{"compound": "NaCr2S4 (sodium chromium sulfide)", "space_group": "No. 10", "method": "DFT (r2SCAN)", "relative increase in magnetic moments upon 1% volume expansion [%]": 0.27}
{"compound": "NaHoCl4 (sodium holmium chloride)", "space_group": "No. 13", "method": "r²SCAN+rVV10", "compression modulus [GPa]": 25}
{"compound": "B2O6SnTi", "space_group": "No. 148", "method": "DFT (r2SCAN)", "magnetic moment per atom [μB/atom]": 0.00}
{"compound": "AlSiTe", "space_group": "No. 166", "method": "hybrid DFT (HSE06)", "computed direct gap E_g^dir [eV]": 1.98, "computed SOC-corrected band gap [eV]": 1.61}
{"compound": "AlCOY", "space_group": "No. 186", "system": "(10-10) surface", "method": "DFT (r2SCAN)", "E_vac − E_VBM [eV]": 3.80}
{"compound": "HfS5SeZr", "space_group": "No. 6", "method": "r²SCAN+rVV10", "remark": "the crystal is unstable", "energy released on O2 uptake [eV per molecule]": 6.92}
{"compound": "MgGaAlS4 (magnesium gallium aluminum sulfide)", "space_group": "No. 82", "method": "hybrid DFT (HSE06)", "computed band-gap energy [eV]": 4.23}
{"compound": "Zr3HgO (zirconium mercury oxide)", "space_group": "No. 63", "method": "DFT (r2SCAN)", "volumetric mass density [g/cc]": 9.01, "formation energy with respect to competing phases [meV per atom]": 8, "crystal binding energy relative to isolated atoms [eV atom⁻¹]": 5.36, "density of states at the Fermi level [per eV per atom]": 0.53}
{"compound": "SrCu2Se2", "space_group": "P-3m1", "method": "hybrid DFT (HSE06)", "computed band-gap energy [eV]": 1.67}
{"compound": "In2Si2O7", "space_group": "C2/m", "method": "hybrid DFT (HSE06)", "computed band-gap energy [eV]": 4.75}
{"compound": "intermetallic Hf2Co17", "space_group": "No. 166", "method": "r²SCAN with spin-orbit coupling in second variation", "μ_orb of the most magnetic atom (r2SCAN) [μB]": 0.048}
{"compound": "kagome Fe3Sn2", "system": "(10-11) surface", "method": "DFT (r2SCAN)", "surface formation energy [J m⁻²]": 1.06}